DFT results

With r2SCAN+rVV10, we obtain for Ga₂Al₄N₅P (space group #156) ((112̄0) biaxial strain, ε = +2.25%) an average volume per atom of 12 A^3/atom.
Calculations on Sc2HfIn3 (space group P4/mmm) with DFT-r2SCAN yield a formation energy per atom of -0.4 eV per atom.
Calculations on Ru7Co (space group Fm-3m) with DFT-PBEsol yield a lowest zone-centre optic mode frequency (negative when imaginary) of 111.6 1/cm.
Calculations on PdAg₃Zn₄ (space group #123) with DFT-PBEsol yield a density of states within about 0.2 eV of the Fermi energy of 0.285 states/eV per atom, an elastic constant C11 of 128.0 GPa, an elastic constant C12 of 120.0 GPa, an elastic constant C13 of 123.8 GPa, an elastic constant C33 of 123.4 GPa and an elastic constant C44 of 74.98 GPa.
With rev-vdW-DF2, we obtain for In₂Al₂PAs₃ (space group #156) a formation energy per atom of -0.3 eV per atom.
Calculations on MoN (space group #194) (+0.75% strain applied along the [0001] axis) with DFT-PBEsol yield a density of states within about 0.2 eV of the Fermi energy of 0.378 states/eV per atom, an E(ε) − E(0) of 1.234 meV/atom and a uniaxial stress σ (positive in tension) of 5.381 GPa.
Calculations on Sr₆TiO₈ (space group #225) with DFT-PBEsol yield a shear modulus (VRH average) of 61.05 GPa, a Hill Young's modulus EH of 151.6 GPa, an elastic constant C11 of 188.9 GPa, an elastic constant C12 of 52.06 GPa and an elastic constant C44 of 56.57 GPa.
Calculations on Pd₂NiGa (space group #123) with DFT-PBEsol yield a K0 of 190 GPa.
With DFT-r2SCAN, we obtain for AuAlS₂ (space group #15) ((001) biaxial strain, ε = +1.5%) a longest Al bond length in the first coordination shell of 2.526 Å and a relative change in the (001) interplanar spacing of -1.495 %.
With HISS, we obtain for Y2IrSi (space group Amm2) (-2% uniaxial strain along [001]) a density of states within about 0.2 eV of the Fermi energy of 0.447 states/eV per atom, a mean carrier speed at the Fermi energy of 4.146 10⁵ m/s, an E(ε) − E(0) of 2.437 meV/atom and a uniaxial stress σ (positive in tension) of -1.772 GPa.
With DFT (LDA), we obtain for Sc₂ZnO₄ (space group #160) a formation energy per atom of -3.2 eV per atom.
Calculations on BiGaO3 (space group Pcca) (+2.4% uniaxial strain along [001]) with HSE06+BSE yield a n_BSE(589 nm) of 2.330.